[PBE0-D3(BJ)/SMD//B3LYP-D4] aqueous reaction of H₃PO₄ with Ge(OH)₃-NHGe(OH)₃ (a model cluster for the oxidised surface of germanium nitride) that breaks the Ge–N bond, 3 extra explicit H2O, [etchant] = 1 M, associative pathway (remark: this method missed its lab check): ΔG‡ at 25 °C (maximum rise in G from the reactants or any prior minimum) = 16.3 kJ/mol, log10(k_Eyring/s⁻¹) per bond at 25 °C with 1 mol/L etchant = 9.9
[r2SCAN+rVV10] Si(001)-(2×1):H surface, apart from the reacting sites, reaction SnH3* → SnH* + H2(g) (elimination from an adsorbed fragment; the group's H leaves with one of its own H atoms) at the two atoms of one dimer (Ge-SnH3 and Ge-H), cell cross-section 2.36 nm² parallel to the surface (remark: not checked against measurements; the surface rearranged as it relaxed): reaction energy to the separated products = 0.72 eV, ΔE_r to the adsorbed product state, prior to desorption = 0.59 eV, product desorption energy = 0.12 eV
[PBE0-D3(BJ)] gaseous AlMe2(NEt2): electric dipole moment = 0.31 D, HOMO level = -6.12 eV, calculated HOMO–LUMO gap = 5.76 eV, ZPVE = 551.7 kJ/mol, S°_298 = 464 J/(mol K), harmonic frequency of the strongest IR band = 3121 cm^-1
[r2SCAN+rVV10] a-HfO₂ with an areal fluorine density of 6.7×10¹⁴ cm⁻², ligand transfer F* + Al(C2H5)3 → C2H5* + AlF(C2H5)2, which hands C2H5 to a top Hf atom (originally bonded to 5 F and 1 O), simulation cell with a 1.19 nm² cross-section parallel to the surface (remark: this method missed its lab check on barriers; a higher saddle may lie on the way; a lower path may exist; one patch of a glass that a learned potential made; the barrier may be largely the molecule's release from another site; the surface is metastable, as it has a lower form): activation energy from the adsorbed state = 0.87 eV, TS energy relative to separated reactants = -0.77 eV, E_a,rev (from the adsorbed products) = 1.06 eV, overall energy barrier, desorption included (largest energy rise from any state to any later state) = 1.94 eV